Computed values

[HSE06] interstitial H near the interface of Al2O3 on cation-terminated In0.5Ga0.5As(001), 0.4 Å into the amorphous Al2O3 from interface 1, the upper cation-terminated (001) face of In0.5Ga0.5As against Al2O3, bonded to 1 O at charge +1, bonded to 1 In at charge -1 (remark: one site in one model; one charge is only metastable; the H stays a proton, with its electrons on the stack's own atoms; a charge may be bound only by the small cell; this method missed its lab check; includes rebonding): vertical level above valence band of In0.5Ga0.5As (charge 0 to +1) = 1.06 eV, relaxation energy after the vertical transition (charge 0 to +1) = 0.44 eV, mass-weighted displacement ΔQ between the charge states (+1/0) = 12.8 amu^½ Å
[HSE06] an In vacancy near the interface of pseudomorphic In0.5Ga0.5As on InP(001), 8.1 Å into the In0.5Ga0.5As from interface 1, at a site bonded to 4 As (remark: one site in one model; a metastable level; the defect moves or rebonds away from this site; this method missed its lab check): vertical level above valence band of In0.5Ga0.5As (charge +3 to +2) = 0.58 eV, relaxation energy after the vertical transition (charge +3 to +2) = 0.32 eV, vertical level above valence band of In0.5Ga0.5As (charge +2 to +3) = -0.16 eV, relaxation energy after the vertical transition (charge +2 to +3) = 0.42 eV, mass-weighted displacement ΔQ between the charge states (+3/+2) = 8.2 amu^½ Å